HSE06 gives Cu3TaTe4 (P-43m) a calculated band gap of 1.80 eV.

HSE06 predicts that Rb2PdCl4 (P4/mmm) has a calculated band gap of 3.24 eV.

HSE06 predicts that LiThFeH5 (P-4m2) has a calculated band gap of 0.97 eV.

r2SCAN gives LiW2BO8 (Pc) a calculated band gap of 2.81 eV.

HSE06 gives AgInF4 (I-4m2) a calculated band gap of 3.34 eV.

HSE06 gives MgGeP2 (I-42d) a calculated band gap of 2.08 eV. Measurements on MgGeP2 (sphalerite, F-43m) find a band gap of 2.0 eV.

r2SCAN0 gives KTaF6 (R-3m) a calculated band gap of 9.71 eV.

HSE06 predicts that KBr2F (P4/mmm) has a calculated band gap of 2.47 eV.

PBE gives LaB6 (Pm-3m) a calculated band gap of 0.00 eV.

HSE06 gives Ac2SbI3 (Pc) a calculated band gap of 1.48 eV.

r2SCAN+rVV10 gives PON (Fmm2) a calculated band gap of 6.01 eV.

GW (G0W0 from r2SCAN) gives Pt2SBr2 (Pmmm) (start: r²SCAN) a calculated band gap of 1.54 eV.